Zr3AsP2 (P63/mmc); r2SCAN; ω_p: 3.97 eV; root mean square (RMS) electron velocity on the Fermi surface: 5.00 ×10⁵ m/s; ρ_0λ product: 16.3 ×10⁻¹⁶ Ω m²; smallest principal plasma frequency: 3.73 eV; ω_p,max: 4.42 eV; ρ × λ (best axis): 13.4 ×10⁻¹⁶ Ω m²
HfNbP (Pnma); r2SCAN; ω_p: 3.40 eV; root mean square (RMS) electron velocity on the Fermi surface: 4.03 ×10⁵ m/s; ρ_0λ product: 18.6 ×10⁻¹⁶ Ω m²; smallest principal plasma frequency: 2.95 eV; ω_p,max: 3.62 eV; ρ × λ (best axis): 16.3 ×10⁻¹⁶ Ω m²
LaMg6Ag (R-3m); r2SCAN; ω_p: 3.92 eV; root mean square (RMS) electron velocity on the Fermi surface: 5.45 ×10⁵ m/s; ρ_0λ product: 18.5 ×10⁻¹⁶ Ω m²; smallest principal plasma frequency: 3.64 eV; ω_p,max: 4.42 eV; ρ × λ (best axis): 15.1 ×10⁻¹⁶ Ω m²
Ag2Zn5Ga5 (C2/m); r2SCAN; ω_p: 6.37 eV; root mean square (RMS) electron velocity on the Fermi surface: 9.76 ×10⁵ m/s; ρ_0λ product: 12.7 ×10⁻¹⁶ Ω m²; smallest principal plasma frequency: 5.19 eV; ω_p,max: 7.65 eV; ρ × λ (best axis): 9.20 ×10⁻¹⁶ Ω m²